Simulation summary

Calculations on Mn substituting for Al at the non-ground-state (metastable) Σ5 (310)[001] symmetric tilt boundary in θ-CuAl2 (solute on the Al site 1.1 Å away from the interface plane, boundary area of 0.91 nm² per solute atom) with r2SCAN (remark: not checked against measurements) yield an E_seg vs. substitutional solute in bulk CuAl2 (E_seg < 0: segregation favored) of -0.30 eV.